Calculated properties

[a mean-field microkinetic model on r²SCAN+rVV10//rev-vdW-DF2 (worse than guessing on published processes)] thermal ALD of Rh on Rh(100) using CpRh(butadiene) followed by N₂H₄, doses: 10 Pa for 2 s then 100 Pa for 10 s, with 5 s purges (remark: this model missed its lab check; the precursor already loosens a ligand as it lands; the model has no sink for the precursor's carbon, so any that stays limits growth; saturation is unsure, as dense layers rebuild the surface; self-limited growth, with solid C favoured): net Rh atom uptake per ALD cycle at 100 °C = 0.21 atoms/nm², net Rh atom uptake per ALD cycle at 400 °C = 0.48 atoms/nm²
[r2SCAN] W at the Σ13 symmetric tilt grain boundary of fcc Cu with boundary plane (431) and tilt axis [1̄11], solute coverage of one atom per 0.98 nm² (remark: not checked against measurements): solute segregation energy at the fracture surface, lowest-energy site of both surfaces, relative to a substitutional site in bulk Cu (negative means attraction to the surface) = -0.43 eV
[r2SCAN] Mo_i in amorphous GeSe, charge q = +2, E_F − E_VBM = E_g/2, mean of the per-cell minimum-energy sites (remark: not checked against measurements; a learned potential made the glass): solution energy relative to bulk Mo = 0.71 eV, E_sol (ref. free Mo atom) = -4.91 eV
[r²SCAN with HSE06 band edges] ferroelectric LiNbO₃, point defect K_Nb, growth conditions chosen to minimise the dopant's formation energy, chemical potentials of -2.87 eV (K) and -7.72 eV (Nb) referenced to the elements (remark: not converged with the cell's size; not checked against measurements): energy of formation for net charge +4 with the electron chemical potential at the VBM = 0.91 eV, energy of formation for net charge +3 with the electron chemical potential at the VBM = 2.79 eV, energy of formation for net charge +2 with the electron chemical potential at the VBM = 3.74 eV, energy of formation for net charge +1 with the electron chemical potential at the VBM = 5.63 eV, energy of formation for net charge 0 with the electron chemical potential at the VBM = 7.13 eV, energy of formation for net charge -1 with the electron chemical potential at the VBM = 9.27 eV
[PBEsol] the Si vacancy on Ni/Si-terminated δ-Ni2Si(011), ideal cut, lowest-energy termination (remark: the same calculation in r2SCAN missed its lab check on pure metals' adatoms; a lower path may exist; a lower form of the defect may exist; may depend on the cell's size; this ideal face wouldn't be stable in equilibrium): migration barrier along [100] = 0.94 eV, diffusion activation energy parallel to [100], including the defect formation energy, for the stoichiometric crystal at 300 °C = 1.16 eV, migration barrier across [100] = 0.99 eV, activation energy for diffusion perpendicular to [100] (formation + migration), stoichiometric crystal at 300 °C = 1.21 eV
[ωB97M-V//ωB97X-D3(BJ)] the gas-phase dissociative ionization e⁻ + Zr(NH2)2(NMe2) → Zr(NH2)2 + NMe2⁺ (rearranged) + 2 e⁻ (remark: not checked against measurements; a ground state's spin is unsure; spin-contaminated): thermodynamic threshold (T = 0 K) = 9.71 eV
[r2SCAN] (131) twin-boundary diffusion of interstitial O in C54 TiSi₂, taking a as the shortest and c as the longest cell axis (remark: not checked against measurements): segregation energy relative to the same defect in bulk TiSi₂ (negative = favourable) = -1.13 eV
[LAK on r²SCAN geometries] amorphous multicomponent oxide with In, Ga and Zn cations in a mole ratio of 10:1:1, O atom (bonded to 4 In; 2.98 Å from the defect) at an O vacancy with one H 2.3 Å away (charge -1; as H on metal; the missing O was bonded to 3 In; the metals nearest to the vacant site are In at 1.5 Å, In at 1.9 Å, In at 2.3 Å, In at 3.1 Å and In at 3.5 Å) (remark: such values missed their lab check; a learned potential made the glass; it may ionize in a larger cell; metals trap two of the electrons, and in HSE06 such forms are almost never as stable as charge +1): ¹⁷O C_Q = -0.84 MHz
[RPBE//r²SCAN+rVV10] bare (110) facet of InP, etch step *PH2 + *PH → *P + PH3(g) (PH3 forming from PH2 and a neighbouring PH; once the site has reacted with 3 HBr), 1.47 nm² supercell (remark: not checked against measurements; other bonds change too; the initial surface may have a lower form; the reference surface relaxed to a lower form): reaction energy with the separated products as the final state = 1.10 eV, reaction energy with products at infinite separation, best site found = 0.44 eV
[HSE06] HfO₂ (polar orthorhombic Pca2₁) doped with Tb on 6.25% of the cation sublattice and charge-balanced by vacancies on 1.56% of O sites, unstressed, disorder represented by a single Hf₃₀Tb₂O₆₃ quasirandom cell (remark: not checked against measurements): bulk modulus K (VRH) = 210 GPa, shear modulus (Voigt–Reuss–Hill average) = 107 GPa
[HSE06 ΔSCF on r²SCAN+rVV10 geometries] dried a-SiO₂ with strained, exposed Si atoms and 1.4 free OH groups per nm², C atom (bonded to H and 2 C; C-C 1.37 to 1.44 Å) of intact adsorbed MgCp2, 0.69 nm⁻² coverage (remark: its lab check passed, but had no case like this; one small patch, and a learned potential made the glass; the surface is metastable, as it has a lower form; partly dissociated, with a bond stretched by over 18%; at best metastable, as a reacted form is lower): BE(C 1s) relative to E_vac of the surface prior to adsorption (single-line experimental calibration) = 291.43 eV
[B3LYP-D4/C-PCM] third transition state (TS3) in the mechanism by which HF breaks the Zr–O bond of Zr(OH)₃-OZr(OH)₃ (a cluster representing ZrO₂) in water, no further explicit waters, etchant at 1 mol/L, a path on which the metal first binds the new group; at this point: Zr-O breaks: zirconium–oxygen separation along the bond to the leaving group = 3.453 Å, unsigned wavenumber of the imaginary mode = 65 cm-1
[BEEF-vdW on rev-vdW-DF2 geometries] bare AlN(10-10), ordered monolayer of the phosphonic acid C10H6F17O3P (R-PO(OH)2 → RPO3H* + H*, R = 1H,1H,2H,2H-perfluorodecyl, H* on a surface anion), 3.24 molecules per nm², 1 per cell (remark: this kind of calculation missed its lab check; such changes were mostly too negative; protons moved, so the layer isn't quite the equation's product): coating-induced work function change Δφ from the vacuum level shift under flat-band conditions = 2.86 eV
[HSE06 on r²SCAN geometries] amorphous Ga2O3, Ga atom (bonded to 4 O; 3.25 Å from the defect) at an O vacancy holding two H (charge +2; as one H on metal and a hydroxyl; the missing O was bonded to 3 Ga; nearest metals Ga at 1.8 Å, Ga at 1.8 Å, Ga at 2.3 Å, Ga at 2.9 Å and Ga at 3.3 Å) (remark: such values missed their lab check; a learned potential made the glass): ⁷¹Ga C_Q = -13.7 MHz
[RPBE//r²SCAN+rVV10] fluorinated monoclinic HfO2(-111), with 18.3 F per nm², ligand transfer F* + SiHCl(CH3)2 → H* + SiFCl(CH3)2, which hands H to a top Hf atom (originally bonded to 5 F and 3 O), 1.31 nm² cell (remark: not checked against measurements; the starting site has a lower form; the surface is metastable, as it has a lower form): adsorption energy of the unreacted molecule (negative = exothermic) = 0.45 eV, E(adsorbed products) − E(separated reactants) = 1.18 eV, energy of the separated products relative to the separated reactants, in the most stable surface configuration found = 0.01 eV
[DD-PBE0 on HSE06 geometries] h-BN (P63/mmc), C on B's site next to a vacancy of N, at the measured lattice, charge -1, spin 1/2, about C1 symmetry, nucleus: B with 3 N at 1.46 to 1.56 Å, 3.03 Å from the atom with the most spin (remark: this charge is never the stable one): ¹¹B isotropic HFCC = -1.26 MHz, ¹¹B anisotropic hyperfine constant b (A∥ = a + 2b) = 0.93 MHz, e²qQ/h for ¹¹B = 3.24 MHz, net spin within the atom's Voronoi cell = 0.019 electrons
[PBEsol] α-W, V_W-Zr_W pair, in the lowest-energy configuration along its migration path (remark: this method missed its lab check): relaxation volume = -1.4 Å³
[rev-vdW-DF2 on r²SCAN+rVV10 geometries] amorphous ZnSnO₃ network, reaction Sn-O + H2 → Sn-H + H-O of one molecule with one Sn-O bond, one Sn–O bond (1.96 Å, chosen for a low saddle-point energy), Sn under attack 5-fold coordinated by O, leaving O shared by 2 Zn and 1 Sn at 104° and 124° to the bond (remark: barely checked against measurements; a learned potential made the glass; probably about 0.2 eV too low, to judge by coupled cluster on molecules; the search is unsure in glasses with a metal; reducing the cations instead may be far more favourable; the attacked bond doesn't fully break; a higher saddle may lie on the way): E_TS − E(lowest state of the molecule beside the bond) = 0.33 eV
[rev-vdW-DF2//r²SCAN+rVV10] bulk LaCl3 (P63/m), etch reaction LaCl3(s) + Htfac(g) → LaCl2(tfac)(g) + HCl(g) (tfac = trifluoroacetylacetonate) (remark: only r2SCAN+rVV10 has a lab check's verdict): total reaction energy per atom removed = 2.65 eV
[LDA] wurtzite ZnO with S on 8.33% of the anion sites, stress-free, Zn48O44S4 cell, single domain (remark: not checked against measurements): e33 piezoelectric coefficient = 1.26 C m⁻², e31 piezoelectric coefficient = -0.63 C m⁻², e15 piezoelectric coefficient = -0.50 C m⁻², effective e31 of a clamped film = -1.26 C m⁻²
[LAK on r²SCAN geometries] amorphous In-Ga oxide (In:Ga = 1:2), O atom (bonded to 1 In and 2 Ga at 1.78 to 2.25 Å), defect-free, quenched sample 4 (remark: such values missed their lab check; a learned potential made the glass): ¹⁷O C_Q = 4.39 MHz
[r²SCAN+rVV10] ZrCl₄ on As-S-dimer-terminated GaAs(100) with (2×2) periodicity, intact molecule, surface coverage 0.78 nm^-2: surface deformation energy = 0.04 eV, adsorbate distortion energy = 0.33 eV, interaction energy between the deformed adsorbate and the deformed surface = -1.29 eV, nonlocal dispersion contribution to the adsorption energy = -0.45 eV, zero-point vibrational energy difference upon adsorption = 0.01 eV, highest harmonic wavenumber of the adsorbate = 406 cm-1
[LAK on r²SCAN geometries] amorphous In-Zn oxide (In:Zn = 5:1), O atom (of those within 4 Å) whose 1s level changes most at an O vacancy holding one H (charge -1; with two electrons trapped on metals) (remark: such values missed their lab check; a learned potential made the glass; most sites may ionize in a larger cell; some sites aren't minima in HSE06; most sites are probably less stable than at charge +1): ¹⁷O NMR quadrupolar coupling magnitude abs(C_Q), averaged over 13 sites = 2.83 MHz, min abs(C_Q) of ¹⁷O over 13 sites = 0.71 MHz, largest absolute ¹⁷O NQCC (C_Q) of 13 oxygen sites = 4.99 MHz, 1σ scatter of absolute ¹⁷O C_Q values over 13 sites = 1.13 MHz, mean magnitude of the nuclear quadrupole coupling constant C_Q of ¹⁷O over the 4 sites bonded to 3 In = 3.52 MHz, mean magnitude of the nuclear quadrupole coupling constant C_Q of ¹⁷O over the 7 sites bonded to 4 In = 2.42 MHz
[LC-ωPBE-D3(BJ)/SMD//B3LYP-D4] aqueous cleavage of the Al-O bond of Al(OH)2(H2O)-OSi(OH)3 (a cluster model of a silicate of Al) by water (helped by NH3), 3 more waters included explicitly, 1 mol dm⁻³ etchant, proceeds by hydrolysis (remark: this method missed its lab check; the change with temperature is unreliable; the metal has fewer neighbors than in many solids, so may react far more easily than its film; the metal may hold too few waters; ωB97M-V's barriers on metals are below measured ones; forms with a further bridge, which can be much lower, were left out): per-bond log10 TST rate (rate in s⁻¹) for 1 M etchant at T = 80 °C = 2.4